compound  case  theory  remark  outward kinetic energy left to the Co once it has escaped (estimated after a recoil of 7.9 eV) [eV]  outward kinetic energy left to the Co once it has escaped (estimated after a recoil of 8.334 eV) [eV]  outward kinetic energy left to the Co once it has escaped (estimated after a recoil of 9.541 eV) [eV]
bare Co(0001)  recoil ejection of Co from the surface, kick 25° from the outward normal at a random open azimuth to the Co atom, which has 9 Co-Co bonds to the surface and is outermost, 0.63 nm² cell at 0 K  r²SCAN molecular dynamics  not checked against measurements  0.10  0.48  1.57